DFT results

- Ti6BiN (R-3m): r2SCAN Drude plasma energy ħΩ_p 2.56 eV, rms Fermi velocity ⟨v_F²⟩^(1/2) 2.45 ×10⁵ m/s, product of resistivity and mean free path 20.1 ×10⁻¹⁶ Ω m², minimum plasma energy ħω_p 2.26 eV, ħω_p (max) 3.08 eV, best-axis ρλ 13.7 ×10⁻¹⁶ Ω m²
- ZrTiAu2Ge4 (P4mm): r2SCAN N(EF) 0.40 per eV per atom